Compound & System & Theory & Remark & Result \\
\hline
Ru (0001), bare & reaction [C2H5O]* + Hf(NEtMe)4 → NEtMe* + [C2H5O]Hf(NEtMe)3 (Hf(NEtMe)4 = tetrakis(ethylmethylamido)hafnium) at a full inhibitor layer of ethanol (bound by EtOH → C2H5O* + ½ H2; 5.7 per nm²), 1.57 nm² supercell & rev-vdW-DF2//r²SCAN+rVV10 & not checked against measurements; an unconfirmed saddle & transition-state energy relative to the separated reactants 1.84 eV; activation barrier from the adsorbed state 2.45 eV \\
amorphous Al$_2$O$_3$ with 7.2×10¹⁴ OH/cm² & reaction Mo(CO)6 → Mo(CO)5* + CO at a full inhibitor layer of (dimethylamino)dimethyl(octyl)silane (bound by SiMe2(nOct)(NMe2) + H* → SiC10H23* + C2H7N; 2.7 per nm²), less one molecule per cell,, 1.11 nm² supercell & HSE06-D3(BJ)//r²SCAN+rVV10 & not checked against measurements; an unconfirmed saddle; one patch of a glass that a learned potential made; the slab has a lower form & transition-state energy relative to the separated reactants 1.20 eV; activation barrier from the adsorbed state 1.82 eV \\
amorphous SiO$_2$ with 4.1×10¹⁴ OH/cm² & reaction [C6H5O3P]H* + MoCl5 → [C6H5O3P]MoCl4* + HCl at a full inhibitor layer of phenylphosphonic acid (bound by PhPO3H2 + OH* → PC6H6O3* + H2O; 3.4 per nm²), 1.45 nm² supercell & r²SCAN+rVV10 & not checked against measurements; from a constrained structure, not a true saddle; one patch of a glass that a learned potential made; the products lie above the transition state; the slab has a lower form & transition-state energy relative to the separated reactants -0.03 eV \\
amorphous HfO$_2$ with 6.7×10¹⁴ OH/cm² & reaction O-H* + Hf(MeCp)2Me2 → O-Hf(MeCp)Me2* + MeCpH (Hf(MeCp)2Me2 = dimethylbis(methylcyclopentadienyl)hafnium) at a full inhibitor layer of bis(dimethylamino)dimethylsilane (bound by SiMe2(NMe2)2 + H* → SiC4H12N* + C2H7N; 1.7 per nm²), 1.19 nm² supercell & ωB97M-V//r²SCAN+rVV10 & not checked against measurements; a higher saddle may lie on the way; a surface atom is drawn up, over an unknown barrier; an unconfirmed saddle; one patch of a glass that a learned potential made & transition-state energy relative to the separated reactants 2.57 eV; change in transition-state energy due to the inhibitor (inhibited − uninhibited, most favorable site on each) 2.48 eV \\
NH$_2$/NH-terminated amorphous Si$_3$N$_4$ (4.3 NH$_2$/nm², 4.3 NH/nm²) & reaction N-H* + Ru(EtCp)2 → N-Ru(EtCp)* + EtCpH (Ru(EtCp)2 = bis(ethylcyclopentadienyl)ruthenium) at a full inhibitor layer of methanesulfonic acid (bound by MeSO3H + NH2* → CH3SO3* + NH3; 3.4 per nm²), 1.16 nm² supercell & optB88-vdW//r²SCAN+rVV10 & not checked against measurements; a higher saddle may lie on the way; its edge-sharing tetrahedra may be unusually reactive; one patch of a glass that a learned potential made; the slab has a lower form & transition-state energy relative to the separated reactants 3.38 eV; activation barrier from the adsorbed state 4.37 eV; change in transition-state energy due to the inhibitor (inhibited − uninhibited, most favorable site on each) 2.08 eV \\
bare Mo(110) & reaction [C6H17N2Si]* + Ru(tmm)(CO)3 → [C6H17N2Si]Ru(tmm)(CO)2* + CO (Ru(tmm)(CO)3 = tricarbonyl(trimethylenemethane)ruthenium) at a full inhibitor layer of bis(dimethylamino)dimethylsilane (bound by SiMe2(NMe2)2 → SiC6H17N2* + ½ H2; 2.0 per nm²), 1.54 nm² cell & r²SCAN+rVV10 & not checked against measurements; from a constrained structure, not a true saddle; the true top may be higher & transition-state energy relative to the separated reactants 1.54 eV; activation barrier from the adsorbed state 2.02 eV \\
Cu (111), bare & reaction Hf(NMe2)4 → Hf(NMe2)3* + NMe2* (Hf(NMe2)4 = tetrakis(dimethylamido)hafnium) at a full inhibitor layer of 3-hexyne (bound by hexyne → C6H9* + ½ H2; 2.7 per nm²), less one molecule per cell,, 1.48 nm² supercell & optB88-vdW//r²SCAN+rVV10 & not checked against measurements; an unconfirmed saddle; the inhibitors move aside, over an unknown barrier & transition-state energy relative to the separated reactants 0.78 eV; activation barrier from the adsorbed state 1.86 eV \\
W (110), bare & reaction [C2H3O2]* + AlMe2(OiPr) → Me* + [C2H3O2]AlMe(OiPr)* (AlMe2(OiPr) = isopropoxodimethylaluminium) at a full inhibitor layer of acetic acid (bound by AcOH → C2H3O2* + ½ H2; 7.4 per nm²), 1.48 nm² supercell & rev-vdW-DF2//r²SCAN+rVV10 & not checked against measurements; a higher saddle may lie on the way; from a constrained structure, not a true saddle & transition-state energy relative to the separated reactants 0.78 eV; activation barrier from the adsorbed state 2.04 eV \\
hydroxylated monoclinic ZrO$_2$($\bar{1}$11) facet bearing 4.5 bridging OH groups per square nanometer & reaction [C4H9S]* + Ru(tmm)(CO)3 → [C4H9S]Ru(tmm)(CO)2* + CO (Ru(tmm)(CO)3 = tricarbonyl(trimethylenemethane)ruthenium) at a full inhibitor layer of butanethiol (bound by BuSH + OH* → C4H9S* + H2O; 3.0 per nm²), 1.33 nm² supercell & optB88-vdW//r²SCAN+rVV10 & not checked against measurements; an unconfirmed saddle & transition-state energy relative to the separated reactants 0.73 eV; activation barrier from the adsorbed state 1.68 eV \\
clean C54-TiSi$_2$(001) & reaction MoCl5 → MoCl4* + Cl* at a full inhibitor layer of butanal (bound by butanal → C4H7O* + H*; 3.8 per nm²), less one molecule per cell,, 1.57 nm² supercell & r²SCAN+rVV10 & not checked against measurements; an unconfirmed saddle; other bonds change too; the inhibitors move aside, over an unknown barrier; the slab has a lower form & transition-state energy relative to the separated reactants -3.25 eV; change in transition-state energy due to the inhibitor (inhibited − uninhibited, most favorable site on each) 4.01 eV \\
P-doped amorphous SiO2 (PSG) with eight Si atoms for every P atom (simulation cell Si$_{32}$P$_4$O$_{74}$) & reaction Si-O + H2O → Si-OH + H-O of one molecule with one Si-O bond, typical-bond average, N = 3 & rev-vdW-DF2 on r²SCAN+rVV10 geometries & barely checked against measurements; the glass is a bond-switching model; probably about 0.2 eV too low, to judge by coupled cluster on molecules; at some sites it includes a lasting rearrangement of the glass & reaction barrier measured from the free molecule and the empty glass 1.37 eV \\
amorphous Ta2O5 with 4.7 OH per nm² & reaction [C6H5N]H* + HfCl4 → [C6H5N]HfCl3* + HCl at a full inhibitor layer of aniline (bound by aniline + OH* → C6H6N* + H2O; 3.9 per nm²), 1.27 nm² cell & optB88-vdW//r²SCAN+rVV10 & not checked against measurements; one patch of a glass that a learned potential made; the slab has a lower form & transition-state energy relative to the separated reactants 1.27 eV; activation barrier from the adsorbed state 1.97 eV; reaction energy with the products still adsorbed, referenced to the separated reactants 1.00 eV; E(separated products) − E(separated reactants) 1.05 eV \\
clean TiN(100) surface & reaction Ru(PhEt)(Et-chd) → Ru(PhEt)* + Et-chd* (Ru(PhEt)(Et-chd) = (1-ethyl-1,4-cyclohexadiene)(ethylbenzene)ruthenium) at a full inhibitor layer of trimethoxy(propyl)silane (bound by Si(nPr)(OMe)3 → SiC5H13O2* + CH3O*; 1.7 per nm²), less one molecule per cell,, 1.78 nm² supercell & optB88-vdW//r²SCAN+rVV10 & not checked against measurements; from a constrained structure, not a true saddle; the top may be a constrained point on the way into the layer & transition-state energy relative to the separated reactants -0.16 eV; change in transition-state energy due to the inhibitor (inhibited − uninhibited, most favorable site on each) -0.14 eV \\
amorphous TiO$_2$ with 4.1×10¹⁴ OH/cm² & reaction MoCl5 → MoCl4* + Cl* at a full inhibitor layer of bis(dimethylamino)dimethylsilane (bound by SiMe2(NMe2)2 + H* → SiC4H12N* + C2H7N; 2.0 per nm²), less one molecule per cell,, 1.46 nm² supercell & r²SCAN+rVV10 & not checked against measurements; from a constrained structure, not a true saddle; one patch of a glass that a learned potential made & transition-state energy relative to the separated reactants -1.12 eV; activation barrier from the adsorbed state 0.42 eV; change in transition-state energy due to the inhibitor (inhibited − uninhibited, most favorable site on each) 0.29 eV \\
Hf$_2$Si$_2$O$_5$N$_2$ glass & reaction Hf-O + H2O → Hf-OH + H-O of one molecule with one Hf-O bond, at one 1.89 Å bond picked as typical, with the attacked Hf bonded to 3 O and 2 N, and the leaving O to 1 Si and 1 Hf at an angle of 157° to the bond & r²SCAN+rVV10 & barely checked against measurements; a learned potential made the glass; probably about 0.2 eV too low, to judge by coupled cluster on molecules; the search is unsure in glasses with a metal; the attacked bond doesn't fully break & reaction barrier measured from the free molecule and the empty glass 0.96 eV; transition-state energy above the molecule's lowest state beside the bond 1.50 eV \\
a-SiO_x with x = 1.5 (simulation cell: Si$_{44}$O$_{66}$) & reaction Si-O + HF → Si-F + H-O of one molecule with one Si-O bond, one reaction site chosen for its low-lying saddle point, scissile bond 1.66 Å, target Si with a first shell of 3 O and 1 Si, leaving O shared by 2 Si at an angle of 121° & rev-vdW-DF2 on r²SCAN+rVV10 geometries & barely checked against measurements; the glass is a bond-switching model; probably about 0.2 eV too low, to judge by coupled cluster on molecules; the highest of 2 saddles & reaction barrier measured from the free molecule and the empty glass 0.27 eV; transition-state energy above the molecule's lowest state beside the bond 0.71 eV \\
amorphous MoO$_3$ surface bearing 4.1 OH groups per square nanometer, a model of the native oxide on Mo metal & reaction O-H* + HfCl4 → O-HfCl3* + HCl at a full inhibitor layer of butylphosphonic acid (bound by BuPO3H2 + OH* → PC4H10O3* + H2O; 3.4 per nm²), less one molecule per cell,, 1.46 nm² supercell & HSE06-D3(BJ)//r²SCAN+rVV10 & not checked against measurements; from a constrained structure, not a true saddle; one patch of a glass that a learned potential made; the reference layer relaxed to a lower form & transition-state energy relative to the separated reactants -0.57 eV; activation barrier from the adsorbed state 0.62 eV; change in transition-state energy due to the inhibitor (inhibited − uninhibited, most favorable site on each) -0.06 eV \\
a-WO$_3$ surface (4.1 OH nm⁻²) representing the native oxide of tungsten & reaction O-H* + Ru(EtCp)2 → O-Ru(EtCp)* + EtCpH (Ru(EtCp)2 = bis(ethylcyclopentadienyl)ruthenium) at a full inhibitor layer of (dimethylamino)trimethylsilane (bound by SiMe3(NMe2) + H* → SiC3H9* + C2H7N; 2.7 per nm²), 1.46 nm² supercell & optB88-vdW//r²SCAN+rVV10 & not checked against measurements; a higher saddle may lie on the way; an unconfirmed saddle; one patch of a glass that a learned potential made & transition-state energy relative to the separated reactants 2.44 eV; activation barrier from the adsorbed state 3.32 eV; change in transition-state energy due to the inhibitor (inhibited − uninhibited, most favorable site on each) 2.83 eV \\